Relaxed structures from a DFT study of Mg on In's site at the In core of the 90° Shockley partial in InP (F-43m)

They can include metastable forms and reference structures, such as a clean host or a free molecule. Learned potentials proposed many of the starting structures, and made any amorphous part.

The defect in the dipole's cell (In287MgP288, charge -1), relaxed in r2SCAN:
576
Lattice="20.4103 -20.5032 0.021 22.9027 20.5032 -0.0398 0 0 16.707" pbc="T T T"
P 16.282 -14.094 0.014
In 18.699 -13.241 0.012
P 11.418 -10.674 0.026
P 18.675 -10.678 0.01
In 21.088 -9.824 0.007
P 21.133 -7.264 0.007
P 28.298 -7.268 -0.001
In 8.951 -6.394 0.017
In 23.543 -6.4 0.002
In 30.699 -6.429 0.016
P 30.765 -3.875 -0.004
P 37.689 -3.912 -0.002
P 8.858 -3.837 0.017
P 23.684 -3.84 -0.003
In 3.985 -2.988 0.011
In 18.916 -2.982 -0.002
P 3.625 -0.437 0.023
P 36.884 2.934 0
P 7.969 3.012 -0.004
P 22.062 2.987 -0.012
P 15.011 3.12 -0.002
In 39.293 3.845 -0.02
In 17.386 3.912 0.008
In 24.485 3.859 -0.016
P 24.597 6.416 -0.008
P 31.883 6.353 0.033
P 17.449 6.454 0.009
In 34.307 7.241 -0.003
In 12.671 7.281 -0.011
In 19.84 7.292 -0.002
In 27.022 7.256 -0.004
P 12.655 9.815 -0.01
P 19.847 9.841 0.002
P 27.052 9.82 -0.008
In 15.052 10.648 0.03
In 22.243 10.697 -0.009
In 29.472 10.671 0.005
P 29.439 13.237 -0.014
P 22.192 13.253 -0.014
In 17.392 14.048 -0.006
In 24.595 14.105 -0.019
P 24.476 16.663 -0.034
In 19.636 17.502 -0.027
In 8.258 0.459 0.081
In 31.879 3.766 0.094
P 15.008 13.189 0.076
In 33.161 -3.053 0.24
In 14.528 0.613 0.229
P 33.909 -0.617 0.846
In 12.059 0.596 1.56
P 35.99 -0.593 1.797
In 12.677 -6.321 2.044
P 12.765 -3.744 1.96
P 30.016 -0.492 1.989
In 25.365 0.441 1.988
In 40.873 0.442 2.046
P 11.44 3.052 2.048
In 23.231 17.512 2.05
P 22.883 20.062 2.023
P 17.634 -17.51 2.098
In 20.04 -16.652 2.096
P 19.919 -14.096 2.095
P 27.089 -14.048 2.073
In 15.028 -13.272 2.104
In 22.322 -13.242 2.091
P 15.036 -10.688 2.097
P 22.288 -10.685 2.091
P 29.451 -10.658 2.085
In 31.865 -9.878 2.092
In 10.215 -9.777 2.118
In 17.461 -9.825 2.099
In 24.686 -9.82 2.089
P 17.511 -7.255 2.102
P 24.717 -7.267 2.088
P 31.849 -7.348 2.088
P 10.233 -7.188 2.105
In 19.938 -6.403 2.096
In 27.118 -6.416 2.083
P 27.216 -3.862 2.073
P 5.234 -3.823 2.111
P 20.085 -3.841 2.098
In 36.518 -3.094 2.103
In 22.513 -2.968 2.081
In 29.614 -3.029 2.079
In 7.654 -2.923 2.135
In 15.283 -2.932 2.07
P 15.9 -0.441 2.126
P 22.914 -0.426 2.055
In 4.798 0.437 2.13
In 18.273 0.429 2.111
P 4.403 2.981 2.075
P 18.512 2.985 2.091
P 25.703 2.987 2.059
In 35.551 3.702 2.092
In 28.166 3.811 2.064
In 6.757 3.914 2.05
In 20.905 3.857 2.087
In 13.803 3.956 2.065
P 35.511 6.309 2.072
P 21.008 6.414 2.087
P 28.243 6.384 2.077
P 13.85 6.487 2.092
In 30.679 7.229 2.125
In 9.066 7.311 2.05
In 16.256 7.277 2.097
In 23.411 7.279 2.084
P 16.251 9.819 2.112
P 23.44 9.838 2.082
P 30.705 9.815 2.093
In 18.641 10.676 2.091
In 25.851 10.692 2.081
P 18.588 13.225 2.091
P 25.816 13.255 2.074
In 20.975 14.092 2.075
In 28.231 14.117 2.079
P 20.846 16.645 2.058
In 34.231 -6.512 2.209
P 7.24 -0.381 2.236
P 33.037 2.87 2.23
P 34.168 -3.984 2.36
In 32.351 0.385 2.609
P 12.357 -0.438 3.908
In 28.815 0.419 4.033
In 37.134 0.414 3.995
In 11.646 -2.898 4.106
P 26.419 -0.438 4.132
P 39.622 -0.437 4.082
P 14.935 2.977 4.134
P 7.887 3.109 4.146
In 39.292 3.836 4.142
In 10.272 3.961 4.13
P 10.262 6.498 4.131
P 24.441 16.644 4.144
In 19.648 17.529 4.141
P 21.232 -17.52 4.187
In 23.624 -16.656 4.185
P 16.282 -14.103 4.186
P 23.51 -14.104 4.182
In 18.699 -13.247 4.182
In 25.9 -13.24 4.178
P 11.422 -10.689 4.196
P 18.678 -10.685 4.182
P 25.855 -10.692 4.179
In 28.249 -9.853 4.175
In 13.835 -9.781 4.181
In 21.09 -9.83 4.18
P 21.134 -7.27 4.18
P 28.247 -7.318 4.175
P 13.863 -7.195 4.165
In 30.662 -6.576 4.18
In 16.309 -6.37 4.191
In 23.541 -6.403 4.175
In 9.032 -6.249 4.192
P 30.639 -4.06 4.15
P 37.707 -3.89 4.199
P 16.427 -3.804 4.202
P 23.674 -3.847 4.17
P 9.071 -3.638 4.193
In 3.937 -2.997 4.182
In 18.894 -2.967 4.186
In 26.082 -2.985 4.16
P 3.539 -0.453 4.153
P 19.344 -0.434 4.243
In 1.134 0.432 4.151
In 14.743 0.407 4.219
In 21.776 0.436 4.18
P 29.354 2.941 4.176
P 22.086 2.986 4.169
P 36.865 2.966 4.165
In 17.323 3.838 4.171
In 24.508 3.852 4.154
P 31.879 6.344 4.234
P 17.414 6.395 4.183
P 24.618 6.416 4.164
In 34.311 7.222 4.165
In 12.662 7.304 4.175
In 19.809 7.256 4.174
In 27.04 7.272 4.162
P 12.647 9.839 4.175
P 19.829 9.811 4.176
P 27.082 9.844 4.163
In 15.056 10.63 4.207
In 22.225 10.678 4.17
In 29.505 10.722 4.173
P 22.175 13.235 4.165
P 29.512 13.306 4.159
In 17.393 14.063 4.184
In 24.576 14.088 4.158
In 31.86 3.758 4.314
P 15.027 13.164 4.251
In 32.934 -3.107 4.439
In 8.381 0.59 4.351
P 32.242 -0.632 5.08
In 10.854 0.598 5.647
P 30.166 -0.636 5.94
In 29.58 -3.125 6.227
In 7.611 -2.933 6.248
P 36.143 -0.482 6.15
In 40.838 0.43 6.17
P 11.441 3.043 6.183
In 28.132 3.847 6.24
In 6.752 3.897 6.248
In 13.831 3.867 6.231
P 13.841 6.42 6.243
In 9.066 7.3 6.224
P 25.803 13.235 6.243
In 28.217 14.091 6.237
P 20.838 16.649 6.235
In 23.224 17.517 6.231
P 22.869 20.067 6.199
P 17.611 -17.517 6.276
In 20.021 -16.66 6.276
P 19.907 -14.101 6.276
P 27.087 -14.06 6.277
In 15.071 -13.231 6.277
In 22.311 -13.248 6.273
P 15.053 -10.659 6.268
P 22.278 -10.691 6.273
P 29.451 -10.664 6.263
In 31.858 -9.86 6.286
In 10.219 -9.782 6.282
In 17.477 -9.817 6.271
In 24.677 -9.829 6.267
P 17.525 -7.255 6.268
P 24.704 -7.277 6.268
P 31.846 -7.327 6.291
P 10.234 -7.192 6.274
In 19.948 -6.404 6.269
In 27.106 -6.445 6.268
In 12.671 -6.312 6.274
P 5.204 -3.856 6.256
P 27.182 -3.895 6.26
P 20.093 -3.847 6.267
P 12.741 -3.726 6.285
In 22.518 -2.977 6.263
In 36.504 -3.023 6.271
In 15.245 -2.919 6.312
P 6.985 -0.443 6.255
P 22.917 -0.436 6.276
In 4.622 0.427 6.269
In 18.12 0.433 6.324
In 25.331 0.455 6.251
P 4.385 2.984 6.258
P 18.488 2.977 6.262
P 25.684 2.999 6.255
In 20.895 3.841 6.253
In 35.64 3.832 6.282
P 21.001 6.401 6.26
P 28.233 6.41 6.259
P 35.558 6.398 6.258
In 16.237 7.255 6.271
In 23.407 7.263 6.251
In 30.669 7.253 6.3
P 16.244 9.8 6.293
P 23.434 9.823 6.255
P 30.702 9.831 6.267
In 18.636 10.658 6.264
In 25.846 10.674 6.251
P 18.59 13.207 6.263
In 20.97 14.094 6.251
In 34.239 -6.508 6.353
P 34.186 -3.974 6.449
P 15.663 -0.383 6.441
P 33.219 2.933 6.407
In 33.814 0.438 6.797
P 10.561 -0.447 8.005
In 29.11 0.427 8.167
In 37.35 0.388 8.213
P 13.887 -7.226 8.346
P 30.765 -3.876 8.349
P 8.857 -3.831 8.345
In 26.091 -2.959 8.342
In 11.273 -2.913 8.271
P 26.611 -0.434 8.264
P 39.756 -0.448 8.302
In 8.188 0.421 8.294
In 21.73 0.438 8.35
P 7.949 2.987 8.307
P 29.391 2.97 8.304
P 15.007 3.101 8.34
In 39.291 3.844 8.337
In 10.299 3.93 8.261
In 24.484 3.857 8.342
P 24.597 6.414 8.347
P 10.259 6.466 8.302
In 34.308 7.24 8.349
In 12.665 7.268 8.325
In 19.833 7.284 8.349
P 12.652 9.804 8.337
P 27.053 9.818 8.346
In 22.237 10.688 8.343
P 22.181 13.244 8.339
P 29.439 13.236 8.335
In 17.389 14.044 8.347
In 24.584 14.093 8.331
P 24.456 16.649 8.318
In 19.634 17.5 8.327
P 21.23 -17.519 8.367
In 23.621 -16.653 8.363
P 16.282 -14.095 8.371
P 23.517 -14.097 8.363
In 18.698 -13.241 8.368
In 25.901 -13.206 8.355
P 11.419 -10.675 8.377
P 18.674 -10.678 8.365
P 25.876 -10.659 8.358
In 13.84 -9.801 8.362
In 21.087 -9.824 8.362
In 28.279 -9.82 8.355
P 21.132 -7.264 8.363
P 28.298 -7.271 8.357
In 8.952 -6.39 8.361
In 16.328 -6.396 8.362
In 23.542 -6.4 8.358
In 30.698 -6.43 8.369
P 37.687 -3.916 8.352
P 16.471 -3.84 8.364
P 23.683 -3.841 8.353
In 3.962 -3.003 8.35
In 18.917 -2.986 8.363
P 3.523 -0.462 8.378
P 19.315 -0.448 8.386
In 1.105 0.428 8.353
P 36.883 2.933 8.355
P 22.06 2.985 8.351
In 31.879 3.766 8.447
In 17.381 3.903 8.352
P 17.441 6.445 8.359
P 31.884 6.353 8.386
In 27.022 7.255 8.351
P 19.84 9.834 8.355
In 15.047 10.642 8.379
In 29.473 10.67 8.357
P 15.006 13.184 8.428
In 33.163 -3.056 8.593
In 14.53 0.592 8.553
P 33.911 -0.618 9.199
In 12.021 0.624 9.775
P 35.99 -0.596 10.148
P 12.729 -3.698 10.315
P 30.018 -0.493 10.339
In 25.365 0.44 10.348
P 11.45 3.072 10.334
P 27.1 -14.07 10.432
In 22.319 -13.241 10.449
P 22.287 -10.685 10.447
P 29.456 -10.686 10.438
In 31.864 -9.886 10.44
In 24.685 -9.821 10.446
P 31.847 -7.355 10.439
P 24.718 -7.269 10.443
P 10.232 -7.189 10.45
In 27.119 -6.419 10.439
In 12.664 -6.286 10.4
P 27.218 -3.865 10.427
In 22.512 -2.971 10.439
In 29.616 -3.03 10.432
In 15.258 -2.933 10.427
P 7.169 -0.46 10.448
P 22.917 -0.43 10.424
In 4.712 0.429 10.432
In 40.861 0.44 10.417
P 4.417 2.98 10.427
P 18.485 2.98 10.449
P 25.702 2.987 10.417
In 35.55 3.702 10.446
In 20.886 3.849 10.443
In 28.166 3.812 10.419
In 6.782 3.892 10.368
In 13.813 3.97 10.397
P 35.509 6.31 10.426
P 20.998 6.406 10.44
P 28.242 6.383 10.432
P 13.847 6.497 10.435
In 9.084 7.278 10.4
In 16.255 7.279 10.448
In 23.402 7.271 10.438
P 23.433 9.831 10.435
P 30.705 9.814 10.446
In 18.64 10.674 10.445
In 25.844 10.682 10.433
P 18.586 13.223 10.445
P 25.805 13.244 10.424
In 20.972 14.089 10.429
In 28.22 14.096 10.427
P 20.843 16.643 10.414
In 23.228 17.509 10.406
P 22.87 20.058 10.41
P 17.632 -17.512 10.457
In 20.036 -16.651 10.457
P 19.917 -14.096 10.453
In 15.026 -13.273 10.46
P 15.035 -10.689 10.455
In 10.216 -9.778 10.468
In 17.46 -9.827 10.456
P 17.512 -7.258 10.463
In 19.939 -6.407 10.453
P 5.211 -3.845 10.454
P 20.086 -3.846 10.461
In 36.516 -3.098 10.456
In 7.643 -3.009 10.475
P 15.801 -0.431 10.532
In 18.198 0.429 10.496
In 30.679 7.229 10.478
P 16.249 9.819 10.464
In 34.229 -6.517 10.561
P 33.037 2.87 10.584
P 34.166 -3.988 10.714
In 32.351 0.385 10.961
P 11.937 -0.288 12.241
P 39.614 -0.439 12.449
In 28.82 0.42 12.384
In 37.126 0.413 12.354
P 21.247 -17.521 12.541
In 23.639 -16.656 12.538
P 16.28 -14.105 12.541
P 23.515 -14.105 12.537
In 18.696 -13.248 12.539
In 25.906 -13.249 12.53
P 11.42 -10.687 12.549
P 18.677 -10.687 12.538
P 25.86 -10.701 12.531
In 28.257 -9.866 12.526
In 13.83 -9.772 12.532
In 21.089 -9.832 12.535
P 21.136 -7.274 12.534
P 28.25 -7.329 12.527
P 13.855 -7.182 12.513
In 30.663 -6.581 12.532
In 16.305 -6.366 12.546
In 23.542 -6.404 12.528
In 9.026 -6.281 12.542
P 30.638 -4.064 12.503
P 23.678 -3.85 12.523
P 9.061 -3.674 12.53
In 3.947 -3.006 12.537
In 18.881 -2.97 12.541
In 26.085 -2.986 12.513
In 11.604 -2.821 12.455
P 3.58 -0.453 12.529
P 26.426 -0.441 12.485
In 1.157 0.431 12.52
In 14.483 0.425 12.541
In 21.752 0.434 12.536
In 7.982 0.645 12.527
P 29.356 2.941 12.53
P 14.883 2.987 12.494
P 22.074 2.983 12.523
P 36.862 2.965 12.52
P 7.966 3.136 12.505
In 17.288 3.83 12.526
In 24.498 3.849 12.508
In 39.289 3.834 12.499
In 10.402 3.906 12.486
P 17.403 6.39 12.536
P 24.611 6.413 12.518
P 10.274 6.451 12.487
In 34.31 7.224 12.519
In 12.662 7.304 12.526
In 19.801 7.251 12.527
In 27.034 7.268 12.516
P 12.644 9.838 12.526
P 19.827 9.808 12.529
P 27.077 9.84 12.517
In 22.224 10.676 12.524
In 29.5 10.713 12.527
P 22.176 13.235 12.518
P 29.503 13.297 12.51
In 17.392 14.062 12.538
In 24.578 14.087 12.512
P 24.447 16.645 12.498
In 19.647 17.528 12.497
P 37.706 -3.891 12.554
P 16.413 -3.801 12.557
P 19.313 -0.435 12.602
P 31.878 6.345 12.587
In 15.056 10.629 12.56
P 15.026 13.162 12.604
In 31.86 3.759 12.667
In 32.932 -3.11 12.794
P 32.241 -0.634 13.433
P 30.166 -0.639 14.291
P 36.135 -0.483 14.506
In 40.851 0.431 14.528
Mg 11.44 0.619 14.5
P 17.617 -17.517 14.628
In 20.028 -16.662 14.628
P 19.909 -14.103 14.629
P 27.106 -14.066 14.625
In 15.068 -13.229 14.629
In 22.312 -13.249 14.626
P 15.051 -10.658 14.615
P 22.28 -10.692 14.625
P 29.458 -10.678 14.615
In 31.861 -9.862 14.642
In 10.218 -9.783 14.637
In 17.475 -9.817 14.624
In 24.677 -9.829 14.616
P 17.525 -7.256 14.617
P 24.705 -7.278 14.619
P 31.847 -7.329 14.645
P 10.23 -7.193 14.632
In 19.948 -6.406 14.62
In 27.108 -6.448 14.617
In 12.662 -6.292 14.617
P 20.093 -3.851 14.614
P 27.183 -3.898 14.612
P 5.224 -3.84 14.616
P 12.711 -3.7 14.624
In 29.58 -3.128 14.579
In 7.655 -2.988 14.597
In 22.518 -2.979 14.612
In 36.502 -3.023 14.625
P 7.179 -0.437 14.638
P 22.923 -0.44 14.614
In 4.727 0.433 14.615
In 25.335 0.455 14.599
P 4.422 2.983 14.603
P 18.465 2.977 14.614
P 25.684 2.999 14.605
P 11.466 3.075 14.606
In 20.878 3.839 14.604
In 28.132 3.846 14.592
In 35.637 3.832 14.637
In 6.786 3.895 14.643
In 13.838 3.926 14.61
P 20.996 6.401 14.612
P 28.232 6.409 14.612
P 35.556 6.399 14.612
P 13.852 6.465 14.604
In 9.09 7.283 14.581
In 16.252 7.274 14.628
In 23.403 7.264 14.604
P 16.251 9.815 14.648
P 23.436 9.826 14.608
P 30.701 9.831 14.622
In 18.643 10.667 14.618
In 25.848 10.679 14.605
P 18.595 13.215 14.617
P 25.81 13.243 14.597
In 20.976 14.099 14.605
In 28.225 14.098 14.594
P 20.847 16.655 14.589
In 23.234 17.52 14.588
P 22.889 20.07 14.563
In 34.24 -6.51 14.707
In 15.218 -2.905 14.661
P 15.546 -0.353 14.744
In 18.038 0.439 14.652
In 30.668 7.253 14.654
P 34.184 -3.976 14.803
P 33.217 2.934 14.76
In 33.807 0.437 15.154
P 10.588 -0.489 16.536
In 29.113 0.426 16.52
P 26.614 -0.434 16.613
P 39.754 -0.447 16.649
In 37.347 0.389 16.565
P 21.243 -17.522 16.713
In 23.633 -16.658 16.715
P 23.523 -14.1 16.709
In 25.903 -13.202 16.701
P 25.877 -10.656 16.703
In 13.84 -9.802 16.709
In 28.28 -9.817 16.7
P 13.887 -7.227 16.681
In 16.327 -6.392 16.707
P 16.469 -3.835 16.698
In 26.092 -2.96 16.693
In 11.28 -2.947 16.669
P 19.315 -0.444 16.681
In 1.174 0.429 16.695
In 21.732 0.44 16.677
P 29.391 2.969 16.656
In 10.326 3.951 16.677
P 10.265 6.484 16.681
